First-principles data

I4/mmm NbPd3(112) on Fd-3m C(110), fit 2 / r2SCAN+rVV10 / shortest interfacial contact distance 2.09 angstrom
HfZr$_{2}$N (Cmc2$_{1}$) / r2SCAN meta-GGA / enthalpy of formation -1.0 eV per atom
Cu$_{3}$Ge(100)/BeO(10-10) stack / r2SCAN+rVV10 with HSE06 band edges (remark: this method failed a lab check: a barrier's change between two metals on one substrate) / Φ$_{Bn}$ 5.24 eV / Φ$_{Bp}$ 4.35 eV
Ni$_{3}$Si electrode on a-HfO$_{2}$ / r2SCAN meta-GGA (remark: a learned potential made the glass) / separated-electrode WF 4.43 eV / unrelaxed work of separation 1.71 J m-2
Fm-3m Pt(111) on P21 Te2O5(001) / r2SCAN+rVV10 / shortest interfacial contact distance 2.06 angstrom / interfacial dipole energy -0.234 eV
CoAl(110)/Cu$_{3}$NbSe$_{4}$(110) stack / r2SCAN+rVV10 with HSE06 band edges (remark: this method failed a lab check: a barrier's change between two metals on one substrate) / Φ$_{Bn}$ 0.983 eV / Φ$_{Bp}$ 1.17 eV
FeB(110)/PbS(100) stack / r2SCAN+rVV10 with HSE06 band edges (remark: this method failed a lab check: a barrier's change between two metals on one substrate) / Φ$_{Bp}$ 0.361 eV
Fm-3m Pd(111) on P-6m2 GaSe(0001), fit 2 / r2SCAN+rVV10 with HSE06 band edges (remark: this method failed a lab check: a barrier's change between two metals on one substrate) / Φ$_{Bn}$ 0.925 eV / Φ$_{Bp}$ 0.856 eV
In(001)/Cu$_{2}$GeS$_{3}$(010) stack / r2SCAN+rVV10 with HSE06 band edges (remark: this method failed a lab check: a barrier's change between two metals on one substrate) / Φ$_{Bn}$ 0.558 eV / Φ$_{Bp}$ 0.672 eV
Cu(111) on top of Hf-terminated SrHfO$_{3}$(101) (orthorhombic perovskite type) / r2SCAN+rVV10 / interfacial separation 2.21 angstrom
K$_{2}$PdCl$_{6}$(110)/tetragonal BaTiO$_{3}$(110) interface / r2SCAN+rVV10 / work of separation 0.551 J m-2 / shortest interfacial contact distance 2.63 angstrom / interfacial dipole energy 0.106 eV
InAs(110) grown on MgPSe$_{3}$(0001) / r2SCAN+rVV10 with HSE06 band edges / band offset VBM(InAs) − VBM(MgPSe$_{3}$) 1.51 eV / band offset CBM(InAs) − CBM(MgPSe$_{3}$) -1.20 eV